Simulation summary

According to HSE06, Hf4CuGa (101) [P4/mcc] (6.1-Å-thick slab) (remark: doubtful: it includes the strain energy of another functional's geometry) has a surface energy of 1.90 J/m2.

At the WC level, CdZn4S2Te3 (010) [Cm] (8.3-Å-thick slab) (remark: doubtful: it includes the strain energy of another functional's geometry) shows a surface energy of 0.37 J/m2.

According to HSE06, the (11-20) surface of WTi2VC4 [R3m] (6.0 Å film) (remark: doubtful: it includes the strain energy of another functional's geometry) has a surface energy of 3.30 J/m2.

According to LDA, the (100) surface of ZrNi2Cu [I4/mmm] (3.8 Å film) (remark: doubtful: it includes the strain energy of another functional's geometry) has a surface energy of 2.29 J/m2.

According to LDA, half-Heusler CaAuBi (110) (19.4-Å-thick slab) (remark: doubtful: it includes the strain energy of another functional's geometry) has a surface energy of 0.95 J/m2.

According to r2SCAN, the (010) surface of NiCu2Al2 [Cm] (3.5 Å film) has a surface energy of 1.79 J/m2.

At the SG4 level, Hf3IrAu2Al3 (10-10) [P-62m] (11.6-Å-thick slab) (remark: doubtful: it includes the strain energy of another functional's geometry) shows a surface energy of 2.13 J/m2.

According to r2SCAN, LiMnIrO6 (11-20) [P312] (10.0-Å-thick slab) has a surface energy of 0.57 J/m2.

At the rigid-ion Morse (force field) level, the (010) surface of MgZn4O5 [Immm] (4.3 Å film) shows a surface energy of 1.01 J/m2.

According to HSE06, Ba2Pd6CuP (11-20) [R-3m] (13.6-Å-thick slab) (remark: doubtful: it includes the strain energy of another functional's geometry) has a surface energy of 0.79 J/m2.

At the HISS+SOC level, Mg2STe (11-20) [R3m] (8.5-Å-thick slab) (remark: doubtful: it includes the strain energy of another functional's geometry) shows a surface energy of 0.36 J/m2.

According to PBEsol, LaRhGa3 (100) [I4mm] (4.3-Å-thick slab) has a surface energy of 1.29 J/m2.

According to PET-OMat-S (machine-learned potential), IrRh2Pt (11-20) [R-3m] (12.2-Å-thick slab) has a surface energy of 2.40 J/m2.

At the WC level, SrMgAg2In2 (10-10) [P-3m1] (12.3-Å-thick slab) (remark: doubtful: it includes the strain energy of another functional's geometry) shows a surface energy of 1.08 J/m2.

At the rev-vdW-DF2 level, SnGe4Te5 (010) [Cm] (6.3-Å-thick slab) (remark: doubtful: it includes the strain energy of another functional's geometry) shows a surface energy of 0.51 J/m2.

At the HSE06 level, TaVWSi6 (010) [Fmm2] (7.9-Å-thick slab) (remark: doubtful: it includes the strain energy of another functional's geometry) shows a surface energy of 2.33 J/m2.

At the PBEsol+D3(BJ) level, the (100) surface of RbPO3 [P21/c] (11.9 Å film) (remark: doubtful: it includes the strain energy of another functional's geometry) shows a surface energy of 0.42 J/m2.

At the r2SCAN level, rutile VO2 (001) [P4_2/mnm] (4.2-Å-thick slab) shows a surface energy of 1.79 J/m2.

According to PBEsol, NiSe (0001) [P6_3/m] (5.6-Å-thick slab) has a surface energy of 0.52 J/m2.

According to PBEsol, the (001) surface of Hf5Ru6Sn [Immm] (6.8 Å film) has a surface energy of 2.74 J/m2.

According to PBEsol, the (100) surface of YCo2P2 [P4/nmm] (7.7 Å film) has a surface energy of 1.68 J/m2.

At the PET-OMat-S (machine-learned potential) level, the (110) surface of TaFe [Pm-3m] (8.6 Å film) shows a surface energy of 2.24 J/m2.

According to PBEsol+SOC, Co2NiAl (100) [I-4m2] (3.6-Å-thick slab) has a surface energy of 2.48 J/m2.

According to HSEsol, the (001) surface of CoCu2 [P2/m] (12.3 Å film) (remark: doubtful: it includes the strain energy of another functional's geometry) has a surface energy of 1.94 J/m2.

At the r2SCAN level, RuCuAl2 (110) [Fm-3m] (6.3-Å-thick slab) shows a surface energy of 1.57 J/m2.

According to r²SCAN+D3(BJ), ScAlO3 perovskite (100) [Pnma] (5.2-Å-thick slab) has a surface energy of 2.05 J/m2.

According to r2SCAN, LaPd2SbP (100) [P4/nmm] (8.9-Å-thick slab) has a surface energy of 0.95 J/m2.

At the PBEsol level, Sc3TeSe (010) [P2_1/m] (3.9-Å-thick slab) shows a surface energy of 0.92 J/m2.

At the PET-OMat-S (machine-learned potential) level, BaYZn2Ge2 (11-20) [P-3m1] (6.4-Å-thick slab) shows a surface energy of 0.77 J/m2.

According to PET-OMat-S (machine-learned potential), the (100) surface of Hf2AlSi2 [Immm] (3.8 Å film) (remark: doubtful: the cells may differ in a second way, such as a distortion that only some of them made, so their differences needn't come from the stated change) has a surface energy of 1.71 J/m2.

At the HSE06 level, Lu2Si2O7 (010) [P2_1/c] (5.3-Å-thick slab) shows a surface energy of 1.14 J/m2.

According to MACE-MPA-0 (machine-learned potential), FeCo4Pt5 (110) [Pmmm] (8.6-Å-thick slab) has a surface energy of 1.79 J/m2.